Relaxed structures from a DFT study of F on N's site at the threading mixed (a+c) dislocation in GaN (P63mc)

They can include metastable forms and reference structures, such as a clean host or a free molecule. Learned potentials proposed many of the starting structures, and made any amorphous part.

The defect in the dipole's cell (FGa336N335, charge +2), relaxed in r2SCAN:
672
Lattice="19.2073 -19.3712 2.4399 18.9034 19.3712 -3.2153 0 0 10.3674" pbc="T T T"
N 21.727 9.208 -1.781
N 16.983 11.979 -1.843
N 20.194 11.975 -1.752
N 23.356 11.991 -1.799
N 15.528 14.822 -1.765
N 18.765 14.757 -1.641
N 21.948 14.757 -1.634
Ga 28.042 7.46 -1.527
Ga 13.701 10.126 -1.516
Ga 15.311 7.268 -1.371
Ga 26.46 10.167 -1.387
N 20.65 17.532 -1.425
N 17.474 17.562 -1.425
Ga 16.919 10.098 -1.257
Ga 15.382 12.923 -1.272
Ga 24.92 7.425 -1.218
Ga 23.315 10.156 -1.188
Ga 24.956 12.916 -1.194
Ga 26.621 4.718 -1.149
Ga 18.562 7.338 -1.14
Ga 21.769 7.383 -1.094
Ga 20.136 10.123 -1.146
Ga 18.608 12.887 -1.111
Ga 21.8 12.902 -1.088
Ga 23.513 4.648 -0.956
Ga 17.208 15.691 -0.97
Ga 20.341 4.607 -0.923
Ga 20.397 15.668 -0.928
Ga 28.589 2.08 -0.808
Ga 22.299 1.866 -0.651
Ga 25.452 1.919 -0.72
Ga 19.112 18.449 -0.704
Ga 35.356 0.967 -0.628
Ga 32.227 1.21 -0.609
Ga 19.144 1.818 -0.636
Ga 27.337 -0.803 -0.402
N 32.562 4.758 -0.404
Ga 24.203 -0.882 -0.349
N 7.09 4.643 -0.28
Ga 12.859 0.535 -0.134
Ga 34.171 3.763 -0.127
N 10.365 4.575 -0.109
N 8.872 7.4 -0.056
Ga 26.18 -3.615 0.016
Ga 9.893 0.84 0.026
Ga 6.746 0.912 0.036
Ga 3.584 0.919 0.05
N 10.536 10.214 0.124
Ga 29.497 -3.607 0.187
N 29.559 4.8 0.249
N 12.129 7.321 0.234
N 31.401 -4.441 0.268
Ga 16.795 -3.804 0.3
Ga 5.454 3.694 0.261
Ga 8.664 3.661 0.331
Ga 28.022 -6.398 0.378
N 13.733 4.4 0.407
N 27.986 7.472 0.411
Ga 7.218 6.467 0.456
N 13.742 10.155 0.454
Ga 11.938 3.567 0.558
Ga 10.436 6.406 0.648
N 15.343 7.269 0.601
N 26.415 10.184 0.556
N 12.211 -4.774 0.708
Ga 31.19 4.081 0.705
N 24.9 7.417 0.728
N 16.935 10.108 0.707
N 15.403 12.947 0.693
Ga 15.405 -6.591 0.814
Ga 31.301 -6.36 0.832
N 26.6 4.69 0.792
N 18.578 7.321 0.822
N 20.13 10.128 0.81
N 23.291 10.165 0.762
N 18.596 12.908 0.848
N 24.908 12.947 0.754
N 17.138 4.496 0.922
Ga 29.612 6.617 0.862
N 21.769 7.371 0.859
Ga 12.091 9.19 0.892
N 21.768 12.925 0.865
N 33.496 -1.682 1.015
N 20.369 4.575 1.036
N 23.526 4.622 0.994
Ga 13.685 6.276 1.027
Ga 28.027 9.28 1.041
N 17.176 15.717 0.987
N 20.352 15.701 1.027
N 28.654 2.011 1.13
Ga 13.747 12.002 1.13
N 7.563 -7.387 1.221
Ga 13.853 -4.064 1.168
N 25.492 1.884 1.235
Ga 15.304 9.147 1.209
N 19.064 18.488 1.248
Ga 12.286 -6.584 1.316
N 9.238 -4.666 1.253
Ga 33.187 -3.555 1.314
N 35.36 1.018 1.332
N 32.243 1.316 1.316
N 16.019 1.633 1.342
N 19.174 1.775 1.322
N 22.335 1.832 1.305
Ga 26.508 6.538 1.293
Ga 24.891 9.25 1.327
N 30.292 -0.536 1.362
Ga 28.193 3.84 1.384
Ga 16.968 6.386 1.406
Ga 18.534 9.185 1.41
Ga 21.734 9.22 1.45
Ga 16.973 11.958 1.376
Ga 23.36 11.99 1.435
Ga 10.702 -9.237 1.48
N 6.177 -4.608 1.487
N 27.333 -0.82 1.53
Ga 20.202 6.443 1.542
Ga 23.379 6.481 1.504
Ga 20.186 11.967 1.475
Ga 15.535 14.77 1.451
N 11.212 -1.986 1.551
N 21.079 -0.968 1.643
N 24.231 -0.92 1.603
Ga 15.608 3.503 1.579
Ga 18.751 14.733 1.581
Ga 21.933 14.742 1.596
N 8.072 -1.849 1.675
N 14.77 -1.369 1.691
N 17.906 -1.063 1.708
Ga 18.816 3.645 1.734
Ga 25.134 3.743 1.657
Ga 9.176 -6.503 1.764
Ga 10.842 -3.823 1.835
N 4.913 -1.832 1.757
Ga 35.167 -0.863 1.756
N 12.841 0.568 1.795
Ga 21.999 3.697 1.752
N 34.145 3.848 1.806
Ga 17.464 17.53 1.799
Ga 20.629 17.51 1.802
N 23.024 -3.712 1.925
Ga 32.111 -0.607 1.856
Ga 27.142 1.059 1.947
N 19.874 -3.755 2.002
N 26.212 -3.663 1.96
N 3.606 0.942 2.005
N 6.769 0.941 1.991
N 9.908 0.884 1.978
Ga 23.962 0.957 2.019
Ga 30.362 1.463 1.989
N 23.077 -14.726 2.12
Ga 7.783 -3.708 2.124
N 29.405 -3.507 2.071
Ga 17.673 0.824 2.091
Ga 20.805 0.908 2.061
Ga 33.853 1.998 2.13
N 19.904 -14.729 2.183
N 21.628 -6.493 2.173
N 24.822 -6.458 2.159
N 16.775 -3.888 2.236
Ga 28.984 -1.639 2.215
Ga 14.662 0.572 2.24
N 5.48 3.721 2.219
N 21.636 -11.985 2.261
N 24.837 -11.967 2.251
N 20.098 -9.256 2.345
N 23.277 -9.228 2.253
N 26.498 -9.191 2.325
N 28.067 -6.385 2.338
Ga 4.655 -3.692 2.252
Ga 25.856 -1.777 2.335
N 8.696 3.701 2.294
N 16.776 -14.676 2.369
N 18.476 -11.981 2.416
N 18.479 -6.546 2.354
Ga 19.551 -1.889 2.422
Ga 22.703 -1.84 2.36
Ga 12.887 -1.404 2.394
Ga 9.719 -1.003 2.377
Ga 6.538 -0.93 2.447
N 7.244 6.492 2.416
Ga 19.626 -18.454 2.526
Ga 16.394 -2.042 2.518
Ga 3.37 -0.924 2.49
N 11.972 3.598 2.518
N 31.073 3.753 2.519
N 16.942 -9.266 2.6
Ga 24.647 -4.584 2.646
N 10.472 6.433 2.615
Ga 21.485 -15.686 2.72
N 15.338 -11.949 2.73
Ga 21.483 -4.629 2.67
Ga 11.575 1.697 2.71
Ga 2.06 1.845 2.732
Ga 8.397 1.817 2.722
Ga 5.227 1.85 2.709
Ga 18.344 -15.682 2.829
Ga 23.23 -12.91 2.848
Ga 23.238 -7.376 2.832
N 15.347 -6.566 2.752
N 31.38 -6.329 2.791
Ga 18.388 -4.691 2.84
Ga 27.905 -4.47 2.758
Ga 32.686 4.688 2.841
N 29.552 6.547 2.796
Ga 20.068 -12.925 2.93
Ga 21.701 -10.159 2.927
Ga 24.88 -10.127 2.909
Ga 20.091 -7.419 2.934
Ga 26.442 -7.323 2.901
Ga 7.11 4.613 2.942
N 12.123 9.201 2.865
Ga 28.09 -10.117 3.047
N 13.794 -9.246 2.99
N 13.735 -3.782 2.986
N 13.741 6.295 3.005
N 27.979 9.247 2.981
Ga 18.556 -10.172 3.101
Ga 10.369 4.527 3.103
N 13.725 12.07 3.098
Ga 16.943 -12.898 3.16
N 12.21 -11.9 3.176
Ga 16.973 -7.447 3.216
Ga 29.679 -7.282 3.183
N 26.457 6.487 3.236
Ga 8.858 7.377 3.16
N 15.32 9.165 3.179
N 12.224 -6.53 3.255
Ga 15.323 -4.727 3.311
N 33.185 -3.563 3.267
N 28.106 3.738 3.324
N 24.864 9.23 3.273
Ga 10.495 10.191 3.335
N 16.975 11.984 3.342
Ga 15.42 -10.149 3.426
N 10.646 -9.209 3.42
N 16.989 6.373 3.371
Ga 12.087 7.288 3.442
N 18.541 9.187 3.371
N 21.725 9.21 3.402
N 20.191 11.976 3.432
N 23.355 11.991 3.384
N 15.506 14.826 3.417
Ga 31.561 -4.547 3.532
N 15.545 3.517 3.517
Ga 29.693 4.759 3.47
N 20.191 6.421 3.498
N 23.347 6.447 3.454
N 18.76 14.757 3.541
N 21.946 14.757 3.549
Ga 13.835 -12.808 3.568
N 25.075 3.688 3.603
Ga 13.763 4.407 3.64
Ga 13.848 -7.447 3.651
N 9.116 -6.464 3.707
N 35.131 -0.829 3.704
N 18.775 3.616 3.692
N 21.954 3.654 3.706
Ga 28.044 7.459 3.653
Ga 13.692 10.143 3.656
Ga 12.275 -10.106 3.848
N 10.746 -3.74 3.77
N 32.108 -0.599 3.778
Ga 15.307 7.274 3.81
Ga 26.46 10.167 3.796
N 20.652 17.531 3.758
N 17.48 17.562 3.756
N 27.09 1.01 3.91
N 30.297 1.317 3.935
Ga 16.915 10.102 3.924
Ga 15.37 12.931 3.907
Ga 12.359 -4.729 3.954
N 17.627 0.784 4.041
N 20.757 0.858 4.014
N 23.91 0.903 3.976
Ga 26.624 4.721 4.031
Ga 18.56 7.34 4.043
Ga 24.92 7.426 3.966
Ga 20.134 10.124 4.037
Ga 23.314 10.157 3.996
Ga 24.955 12.916 3.99
Ga 10.719 -7.415 4.109
N 7.714 -3.658 4.07
N 28.896 -1.683 4.141
N 33.829 2.07 4.087
Ga 17.09 4.546 4.135
Ga 21.767 7.385 4.089
Ga 18.604 12.888 4.072
Ga 21.798 12.902 4.096
N 4.598 -3.652 4.202
Ga 33.499 -1.729 4.247
N 14.625 0.545 4.172
Ga 23.511 4.652 4.227
Ga 17.203 15.693 4.203
N 22.659 -1.891 4.314
N 25.814 -1.829 4.294
N 12.834 -1.329 4.33
N 9.659 -0.95 4.336
Ga 20.34 4.608 4.26
Ga 20.395 15.668 4.254
N 19.505 -1.943 4.376
N 3.314 -0.883 4.443
N 6.477 -0.883 4.402
Ga 28.616 2.091 4.367
N 19.641 -18.425 4.481
Ga 7.59 -7.384 4.462
Ga 9.268 -4.691 4.497
N 16.394 -2.12 4.468
Ga 19.143 1.819 4.547
Ga 22.299 1.869 4.532
Ga 25.452 1.934 4.458
Ga 19.113 18.447 4.479
N 21.444 -4.668 4.622
N 24.645 -4.612 4.606
Ga 30.332 -0.566 4.585
Ga 35.349 0.963 4.553
Ga 32.188 1.236 4.553
Ga 15.993 1.707 4.565
N 21.503 -15.663 4.673
Ga 6.172 -4.623 4.724
N 11.511 1.784 4.668
N 2.006 1.884 4.685
N 5.18 1.891 4.664
N 8.356 1.867 4.679
N 18.348 -15.651 4.778
N 23.243 -12.89 4.802
N 23.23 -7.385 4.787
N 18.317 -4.747 4.784
N 27.963 -4.47 4.751
Ga 11.159 -2.074 4.785
Ga 24.198 -0.877 4.83
Ga 27.319 -0.757 4.759
N 32.611 4.813 4.772
N 20.063 -12.908 4.88
N 21.693 -10.154 4.878
N 24.895 -10.114 4.867
N 20.052 -7.436 4.882
N 26.47 -7.316 4.865
Ga 8.041 -1.883 4.902
Ga 14.741 -1.288 4.929
Ga 17.883 -1 4.93
Ga 21.049 -0.926 4.87
N 7.09 4.642 4.903
N 18.525 -10.17 5.046
N 28.122 -10.105 5.013
Ga 4.887 -1.854 4.986
Ga 12.859 0.534 5.05
N 16.915 -12.874 5.101
Ga 23 -3.674 5.146
Ga 34.181 3.771 5.052
N 10.365 4.574 5.075
N 8.874 7.4 5.128
Ga 18.107 -17.512 5.241
N 16.908 -7.477 5.158
N 29.726 -7.276 5.155
N 15.208 -4.818 5.248
Ga 19.859 -3.714 5.234
Ga 26.207 -3.612 5.155
Ga 29.526 -3.307 5.185
Ga 9.893 0.839 5.21
Ga 3.583 0.918 5.234
Ga 6.745 0.911 5.22
Ga 23.116 -14.753 5.349
N 10.538 10.221 5.31
Ga 19.962 -14.761 5.418
N 15.366 -10.165 5.366
Ga 21.626 -6.466 5.405
Ga 24.804 -6.427 5.384
N 31.261 -4.353 5.431
Ga 5.454 3.694 5.445
N 29.538 4.829 5.415
N 12.128 7.32 5.417
N 13.771 -12.847 5.506
Ga 21.668 -11.995 5.494
Ga 24.848 -11.977 5.475
Ga 23.282 -9.217 5.481
Ga 26.485 -9.184 5.539
Ga 28.043 -6.333 5.523
Ga 16.796 -3.803 5.483
Ga 8.664 3.66 5.515
Ga 16.866 -14.716 5.612
Ga 20.126 -9.245 5.581
N 13.774 -7.483 5.59
Ga 18.501 -6.515 5.594
N 13.731 4.4 5.59
Ga 7.218 6.466 5.639
N 27.979 7.483 5.593
N 13.747 10.141 5.629
Ga 18.534 -11.994 5.655
Ga 11.937 3.566 5.742
N 26.412 10.188 5.74
N 12.213 -10.138 5.787
Ga 16.993 -9.27 5.841
Ga 31.204 4.212 5.818
Ga 10.436 6.404 5.832
N 15.344 7.265 5.783
N 12.212 -4.773 5.892
N 24.899 7.417 5.911
N 16.936 10.106 5.89
N 23.29 10.165 5.946
N 15.407 12.949 5.88
N 24.908 12.948 5.938
Ga 15.412 -11.973 5.968
N 10.653 -7.437 6.048
Ga 15.406 -6.59 5.997
Ga 31.276 -6.297 5.969
N 26.599 4.691 5.974
Ga 29.604 6.64 6.042
N 18.578 7.32 6.006
N 21.769 7.371 6.043
N 20.131 10.128 5.994
N 18.599 12.908 6.032
N 21.769 12.925 6.049
N 17.139 4.494 6.105
Ga 12.091 9.185 6.075
Ga 13.854 -9.269 6.233
N 33.52 -1.667 6.202
N 20.37 4.575 6.22
N 23.527 4.622 6.178
Ga 13.685 6.274 6.211
Ga 28.024 9.288 6.225
N 17.207 15.724 6.164
N 20.362 15.703 6.209
N 30.43 -1.329 6.347
N 28.721 2.007 6.331
Ga 13.774 11.96 6.312
Ga 12.283 -11.928 6.419
N 7.563 -7.387 6.404
N 9.238 -4.666 6.436
Ga 13.854 -4.064 6.351
N 25.506 1.886 6.418
Ga 15.31 9.137 6.393
N 19.066 18.49 6.432
Ga 12.286 -6.583 6.499
Ga 33.171 -3.528 6.474
N 35.353 1.007 6.511
N 32.156 1.227 6.51
N 16.019 1.632 6.526
N 19.176 1.774 6.506
N 22.341 1.831 6.49
Ga 26.507 6.54 6.477
Ga 24.891 9.251 6.511
Ga 28.194 3.849 6.555
Ga 16.97 6.383 6.59
Ga 18.535 9.183 6.594
Ga 21.734 9.22 6.633
Ga 16.982 11.953 6.561
Ga 23.361 11.989 6.618
Ga 15.598 14.773 6.64
Ga 10.702 -9.236 6.662
N 6.177 -4.608 6.671
N 11.212 -1.985 6.735
N 27.345 -0.805 6.721
Ga 20.203 6.442 6.726
Ga 23.379 6.481 6.688
Ga 20.189 11.965 6.659
N 21.081 -0.967 6.826
N 24.237 -0.92 6.786
Ga 15.61 3.502 6.764
Ga 25.134 3.745 6.842
Ga 18.768 14.733 6.766
Ga 21.938 14.742 6.78
Ga 9.176 -6.502 6.947
N 4.913 -1.832 6.94
N 8.072 -1.849 6.859
N 14.77 -1.368 6.874
N 17.907 -1.062 6.891
Ga 35.168 -0.873 6.939
Ga 18.817 3.645 6.918
Ga 22.001 3.697 6.936
Ga 10.842 -3.823 7.019
Ga 32.044 -0.68 7.043
N 12.841 0.568 6.979
N 34.124 3.81 6.986
Ga 17.469 17.534 6.985
Ga 20.632 17.511 6.986
N 23.012 -3.708 7.103
N 26.187 -3.665 7.131
Ga 27.162 1.091 7.135
N 18.049 -17.467 7.195
N 19.871 -3.753 7.184
F 29.095 -3.575 7.214
N 3.605 0.942 7.188
N 6.769 0.941 7.174
N 9.908 0.884 7.161
Ga 20.808 0.909 7.244
Ga 23.971 0.959 7.203
N 23.078 -14.727 7.303
N 24.823 -6.457 7.346
Ga 7.783 -3.707 7.308
Ga 17.674 0.824 7.275
Ga 30.49 1.904 7.297
Ga 33.833 1.949 7.294
N 19.906 -14.728 7.367
N 21.638 -11.985 7.445
N 24.837 -11.971 7.433
N 23.278 -9.229 7.436
N 21.629 -6.491 7.357
N 16.775 -3.886 7.419
Ga 4.654 -3.692 7.435
Ga 14.662 0.572 7.423
N 5.478 3.72 7.402
N 20.101 -9.254 7.528
N 26.497 -9.205 7.502
N 18.482 -6.543 7.537
N 28.065 -6.402 7.499
Ga 22.702 -1.836 7.545
Ga 25.85 -1.771 7.522
Ga 28.971 -1.473 7.466
N 8.696 3.7 7.478
N 16.788 -14.669 7.556
N 18.482 -11.977 7.6
Ga 19.551 -1.887 7.605
Ga 12.888 -1.404 7.578
Ga 9.719 -1.003 7.561
Ga 6.538 -0.93 7.63
N 31.052 3.78 7.634
N 7.242 6.49 7.599
Ga 19.622 -18.456 7.709
Ga 16.394 -2.041 7.701
Ga 3.37 -0.924 7.673
N 11.972 3.597 7.701
N 16.949 -9.258 7.782
Ga 24.606 -4.584 7.829
N 10.473 6.43 7.798
Ga 21.486 -15.688 7.903
N 15.355 -11.929 7.911
N 15.349 -6.564 7.936
Ga 21.474 -4.628 7.855
Ga 11.575 1.696 7.894
Ga 2.058 1.844 7.915
Ga 5.226 1.85 7.893
Ga 8.397 1.816 7.906
Ga 18.348 -15.684 8.013
Ga 23.23 -12.913 8.031
Ga 23.235 -7.379 8.016
N 31.395 -6.324 7.953
Ga 18.387 -4.689 8.024
Ga 27.652 -4.609 8.004
Ga 32.698 4.665 8.037
N 29.551 6.543 7.979
N 12.128 9.194 8.047
Ga 20.071 -12.925 8.114
Ga 21.702 -10.16 8.111
Ga 24.877 -10.135 8.092
Ga 20.091 -7.418 8.118
Ga 26.431 -7.358 8.078
Ga 7.109 4.611 8.125
Ga 28.093 -10.12 8.232
N 13.798 -9.241 8.174
N 13.735 -3.78 8.169
N 13.743 6.292 8.189
N 27.979 9.245 8.165
Ga 16.949 -12.893 8.344
Ga 18.559 -10.17 8.285
Ga 10.369 4.525 8.287
Ga 8.858 7.372 8.345
N 13.744 12.04 8.28
N 12.215 -11.892 8.362
Ga 16.976 -7.442 8.4
Ga 29.692 -7.279 8.373
N 12.224 -6.528 8.438
N 33.252 -3.547 8.436
N 26.458 6.484 8.42
N 15.327 9.156 8.363
Ga 15.323 -4.725 8.494
N 28.106 3.734 8.5
N 24.865 9.229 8.457
Ga 10.497 10.175 8.52
Ga 15.428 -10.135 8.61
N 10.645 -9.205 8.604
N 16.992 6.37 8.554
N 23.349 6.444 8.638
Ga 12.089 7.283 8.627
N 18.544 9.184 8.554
N 15.546 3.515 8.701
Ga 29.674 4.777 8.688
N 20.193 6.419 8.682
Ga 13.858 -12.768 8.755
Ga 13.849 -7.443 8.834
Ga 31.841 -4.707 8.849
N 25.077 3.679 8.788
Ga 13.764 4.405 8.825
N 9.115 -6.462 8.891
N 35.131 -0.829 8.893
N 18.776 3.614 8.876
N 21.955 3.651 8.889
Ga 12.276 -10.097 9.031
N 10.746 -3.739 8.954
N 32.078 -0.616 8.976
Ga 12.36 -4.727 9.138
N 27.091 0.977 9.088
N 30.3 1.343 9.115
N 17.628 0.783 9.224
N 20.757 0.856 9.197
N 23.91 0.896 9.157
N 33.837 2.059 9.243
Ga 10.719 -7.412 9.293
N 7.715 -3.657 9.253
Ga 17.092 4.544 9.32
N 4.601 -3.651 9.385
N 28.971 -1.779 9.353
Ga 33.5 -1.727 9.429
N 14.625 0.544 9.356
N 22.662 -1.894 9.498
N 25.821 -1.848 9.47
N 12.834 -1.329 9.514
N 9.659 -0.95 9.52
Ga 7.589 -7.382 9.646
N 19.505 -1.945 9.56
N 3.316 -0.882 9.627
N 6.478 -0.882 9.586
N 19.636 -18.427 9.665
Ga 9.268 -4.69 9.681
N 16.394 -2.12 9.652
Ga 15.994 1.706 9.75
N 21.441 -4.67 9.806
N 24.637 -4.62 9.788
Ga 30.32 -0.545 9.82
N 5.18 1.892 9.848
N 21.499 -15.664 9.857
Ga 6.174 -4.622 9.907
N 27.905 -4.555 9.906
N 11.511 1.784 9.852
N 2.008 1.885 9.868
N 8.357 1.867 9.863
N 18.341 -15.656 9.962
N 23.24 -12.893 9.986
N 24.89 -10.123 10.05
N 23.225 -7.391 9.97
N 26.458 -7.343 10.043
N 18.315 -4.749 9.968
Ga 11.159 -2.073 9.969
N 20.059 -12.911 10.064
N 21.689 -10.157 10.062
N 20.049 -7.439 10.065
Ga 8.042 -1.882 10.086
Ga 14.741 -1.289 10.113
Ga 17.883 -1.001 10.114
Ga 21.051 -0.928 10.055
N 18.52 -10.176 10.23
N 28.12 -10.111 10.197
Ga 4.888 -1.854 10.169
N 16.905 -12.888 10.286
N 16.905 -7.481 10.343
N 29.733 -7.285 10.341
Ga 22.994 -3.678 10.338
Ga 18.101 -17.517 10.424
N 15.207 -4.819 10.431
Ga 19.857 -3.715 10.419
Ga 23.114 -14.755 10.533
Ga 19.957 -14.763 10.602
N 15.361 -10.175 10.552
Ga 21.622 -6.469 10.59
Ga 24.798 -6.436 10.571
N 13.761 -12.872 10.695
Ga 21.665 -11.997 10.678
Ga 24.845 -11.982 10.66
Ga 23.278 -9.222 10.666
Ga 26.477 -9.2 10.731
Ga 16.852 -14.734 10.793
Ga 18.526 -12.001 10.839
Ga 20.122 -9.249 10.765
N 13.773 -7.485 10.774
Ga 18.498 -6.518 10.779
N 12.212 -10.142 10.97
Ga 16.989 -9.276 11.026
Ga 15.406 -11.984 11.158
N 10.653 -7.439 11.232
Ga 13.853 -9.271 11.418
Ga 12.282 -11.93 11.606
N 18.053 -17.468 12.377
